Formula  Space group  Case  Functional  Remark  Result
wurtzite GaN  #186  sodium at the gallium position, charge +1, 3 unpaired electrons, no free-carrier scattering, averaged over directions  r2SCAN + T-matrix and Boltzmann transport  this method missed its lab check on dopants that give free carriers; the defect's scattering is probably a little low; leaves out scattering by the defect's spin or reorientation; the change in the bonds probably reaches beyond the atoms calculated; rough, as it's largely extrapolated to long waves; sensitive to a small gap between the defect's levels  lattice thermal conductivity at 300 K (1e21 defects/cm³) 25.1 W/(m K)
GaInO4Zn  #160  rhodium at the indium position, ordered model, neutral, 1e20 defects/cm³  PBEsol (partly with r2SCAN force constants) + T-matrix and Boltzmann transport  the same calculation in r2SCAN missed its lab check; the real, disordered material conducts heat much less well  lattice thermal conductivity at 300 K (perpendicular to c) 24.2 W/(m K); lattice thermal conductivity at 300 K (along c) 16.1 W/(m K)
BN  F-43m  interstitial Mg, neutral  r2SCAN + T-matrix and Boltzmann transport  this method missed its lab check; rough, as it's largely extrapolated to long waves  lattice thermal conductivity at 300 K (1e21 defects/cm³) 81.5 W/(m K)
cubic AsIn  #216  bismuth at the arsenic position, neutral, 1e20 defects/cm³  PBEsol (partly with r2SCAN force constants) + T-matrix and Boltzmann transport  the same calculation in r2SCAN missed its lab check; the host's gap nearly or wholly closes in this functional  lattice thermal conductivity at 300 K (with only the defect's mass change) 13.8 W/(m K); lattice thermal conductivity at 300 K (with only the defect's force-constant change) 16.6 W/(m K)
w-InN  -  carbon at the indium position, charge +1, C relaxed off the site, no free-carrier scattering, 1e20 defects/cm³, averaged over directions  PBEsol (partly with r2SCAN force constants) + T-matrix and Boltzmann transport  the same calculation in r2SCAN missed its lab check on dopants that give free carriers; the defect's scattering is probably a little low; from a small supercell, whose images affect the defect strongly; the host's gap nearly or wholly closes in this functional  lattice thermal conductivity at 300 K (free paths limited by boundaries to 20 nm) 7.26 W/(m K); lattice thermal conductivity at 300 K (free paths limited by boundaries to 100 nm) 11.9 W/(m K); lattice thermal conductivity at 300 K (free paths limited by boundaries to 1000 nm) 16.6 W/(m K)
C  Fd-3m  interstitial Cu, neutral, 1 unpaired electron  r2SCAN + T-matrix and Boltzmann transport  this method missed its lab check; leaves out scattering by the defect's spin or reorientation; rough, as it's largely extrapolated to long waves; rough, as its electronic state depends on the k-points; rough, as an atom is too loosely held to be harmonic; the force constants are rough  lattice thermal conductivity at 300 K (1e21 defects/cm³) 124 W/(m K)
wurtzite OZn  #186  lead at the zinc position, neutral, 1e20 defects/cm³  HSE06 (partly with r2SCAN force constants) + T-matrix and Boltzmann transport  the same calculation in r2SCAN missed its lab check  lattice thermal conductivity at 300 K (perpendicular to c) 26.0 W/(m K); lattice thermal conductivity at 300 K (along c) 28.8 W/(m K)
4H-CSi  -  iridium at the carbon position, 4H polytype, quasi-cubic (k) C site, charge -1, Ir relaxed off the site, no free-carrier scattering, 1e20 defects/cm³  PBEsol (partly with r2SCAN force constants) + T-matrix and Boltzmann transport  the same calculation in r2SCAN missed its lab check on dopants that give free carriers; the defect's scattering is probably a little low; from a small supercell, whose images affect the defect strongly  lattice thermal conductivity at 300 K (perpendicular to c) 108 W/(m K); lattice thermal conductivity at 300 K (along c) 99.0 W/(m K)
zinc-blende InP  #216  boron at the phosphorus position, neutral, 2 unpaired electrons, 1e20 defects/cm³  HSE06 (partly with r2SCAN force constants) + T-matrix and Boltzmann transport  the same calculation in r2SCAN missed its lab check; leaves out scattering by the defect's spin or reorientation; rough, as its electronic state depends on the k-points  lattice thermal conductivity at 300 K (with only the defect's mass change) 67.4 W/(m K); lattice thermal conductivity at 300 K (with only the defect's force-constant change) 16.5 W/(m K)
alpha-Al2O3  #167  interstitial silicon atom, charge +2, no free-carrier scattering, 1e20 defects/cm³, averaged over directions  r2SCAN + T-matrix and Boltzmann transport  this method missed its lab check on dopants that give free carriers; the defect's scattering is probably a little low  lattice thermal conductivity at 300 K (free paths limited by boundaries to 20 nm) 9.36 W/(m K); lattice thermal conductivity at 300 K (free paths limited by boundaries to 100 nm) 14.0 W/(m K); lattice thermal conductivity at 300 K (free paths limited by boundaries to 1000 nm) 20.6 W/(m K)
bixbyite In2O3  Ia-3  Ru on In's site, S6-symmetric In site, charge +2, 3 unpaired electrons, no free-carrier scattering, 1e20 defects/cm³  r2SCAN + T-matrix and Boltzmann transport  this method missed its lab check on dopants that give free carriers; the defect's scattering is probably a little low; leaves out scattering by the defect's spin or reorientation; the change in the bonds probably reaches beyond the atoms calculated  lattice thermal conductivity at 300 K (free paths limited by boundaries to 20 nm) 3.51 W/(m K); lattice thermal conductivity at 300 K (free paths limited by boundaries to 100 nm) 5.83 W/(m K); lattice thermal conductivity at 300 K (free paths limited by boundaries to 1000 nm) 9.88 W/(m K)
zinc-blende GaP  F-43m  interstitial As, charge -1, no free-carrier scattering, 1e20 defects/cm³  r2SCAN + T-matrix and Boltzmann transport  this method missed its lab check on dopants that give free carriers; the defect's scattering is probably a little low  lattice thermal conductivity at 300 K (with only the defect's force-constant change, as if it had no mass) 24.8 W/(m K)
2H-AlN  -  interstitial chromium atom, charge +3, 3 unpaired electrons, no free-carrier scattering, 1e20 defects/cm³, averaged over directions  HSE06 (partly with r2SCAN force constants) + T-matrix and Boltzmann transport  the same calculation in r2SCAN missed its lab check on dopants that give free carriers; the defect's scattering is probably a little low; leaves out scattering by the defect's spin or reorientation  lattice thermal conductivity at 300 K (with only the defect's force-constant change, as if it had no mass) 167 W/(m K)
ZnTe  F-43m  B on Zn's site, charge +1, no free-carrier scattering, 1e20 defects/cm³  PBEsol (partly with r2SCAN force constants) + T-matrix and Boltzmann transport  the same calculation in r2SCAN missed its lab check on dopants that give free carriers; the defect's scattering is probably a little low  lattice thermal conductivity at 300 K (with only the defect's force-constant change) 17.3 W/(m K)
monoclinic Ga2O3  -  interstitial nickel atom, charge +2, 2 unpaired electrons, no free-carrier scattering, 1e20 defects/cm³, axes b < c < a  HSE06 (partly with r2SCAN force constants) + T-matrix and Boltzmann transport  the same calculation in r2SCAN missed its lab check on dopants that give free carriers; the defect's scattering is probably a little low; leaves out scattering by the defect's spin or reorientation  lattice thermal conductivity at 300 K (along a) 9.54 W/(m K); lattice thermal conductivity at 300 K (along b) 14.7 W/(m K); lattice thermal conductivity at 300 K (perpendicular to a and b) 13.0 W/(m K)
cubic AsB  #216  interstitial molybdenum atom, neutral  HSE06 (partly with r2SCAN force constants) + T-matrix and Boltzmann transport  the same calculation in r2SCAN missed its lab check; from a small supercell, whose images affect the defect strongly  lattice thermal conductivity at 300 K (1e17 defects/cm³) 1540 W/(m K); lattice thermal conductivity at 300 K (1e18 defects/cm³) 1060 W/(m K); lattice thermal conductivity at 300 K (1e19 defects/cm³) 337 W/(m K); lattice thermal conductivity at 300 K (1e20 defects/cm³) 91.3 W/(m K)
cubic BP  -  molybdenum at the boron position, neutral, 1 unpaired electron, 1e20 defects/cm³  r2SCAN + T-matrix and Boltzmann transport  this method missed its lab check; leaves out scattering by the defect's spin or reorientation; rough, as its electronic state depends on the k-points  lattice thermal conductivity at 300 K (with only the defect's mass change) 149 W/(m K); lattice thermal conductivity at 300 K (with only the defect's force-constant change) 191 W/(m K)
rutile O2Sn  #136  interstitial iron atom, charge +2, 4 unpaired electrons, no free-carrier scattering, 1e20 defects/cm³, averaged over directions  PBEsol (partly with r2SCAN force constants) + T-matrix and Boltzmann transport  the same calculation in r2SCAN missed its lab check on dopants that give free carriers; the defect's scattering is probably a little low; leaves out scattering by the defect's spin or reorientation  lattice thermal conductivity at 300 K (free paths limited by boundaries to 20 nm) 8.24 W/(m K); lattice thermal conductivity at 300 K (free paths limited by boundaries to 100 nm) 13.4 W/(m K); lattice thermal conductivity at 300 K (free paths limited by boundaries to 1000 nm) 19.6 W/(m K)
zinc-blende Ge0.5Si0.5  -  interstitial chromium atom, ordered model, charge +1, 5 unpaired electrons, no free-carrier scattering  PBEsol (partly with r2SCAN force constants) + T-matrix and Boltzmann transport  the same calculation in r2SCAN missed its lab check on dopants that give free carriers; leaves out scattering by the defect's spin or reorientation; the real, disordered material conducts heat much less well  lattice thermal conductivity at 300 K (1e17 defects/cm³) 109 W/(m K); lattice thermal conductivity at 300 K (1e18 defects/cm³) 107 W/(m K); lattice thermal conductivity at 300 K (1e19 defects/cm³) 92.5 W/(m K); lattice thermal conductivity at 300 K (1e20 defects/cm³) 54.4 W/(m K); lattice thermal conductivity at 300 K (1e21 defects/cm³) 22.5 W/(m K)
β-Si3N4  P63/m  interstitial P, charge +2, 1 unpaired electron, no free-carrier scattering, 1e20 defects/cm³  PBEsol (partly with r2SCAN force constants) + T-matrix and Boltzmann transport  the same calculation in r2SCAN missed its lab check on dopants that give free carriers; the defect's scattering is probably a little low; leaves out scattering by the defect's spin or reorientation; this method makes the pure crystal's conductivity far too high  lattice thermal conductivity at 300 K (perpendicular to c) 63.9 W/(m K); lattice thermal conductivity at 300 K (along c) 128 W/(m K)
zinc-blende GaSb  #216  hafnium at the gallium position, charge +1, no free-carrier scattering, 1e20 defects/cm³  r2SCAN + T-matrix and Boltzmann transport  this method missed its lab check on dopants that give free carriers  lattice thermal conductivity at 300 K (with only the defect's mass change) 22.0 W/(m K)
m-O2Zr  -  silicon at the zirconium position, neutral, Si relaxed off the site, 1e20 defects/cm³, averaged over directions  r2SCAN + T-matrix and Boltzmann transport  this method missed its lab check; the host's anharmonic force constants fit less well than usual  lattice thermal conductivity at 300 K (free paths limited by boundaries to 20 nm) 4.35 W/(m K); lattice thermal conductivity at 300 K (free paths limited by boundaries to 100 nm) 6.08 W/(m K); lattice thermal conductivity at 300 K (free paths limited by boundaries to 1000 nm) 7.89 W/(m K)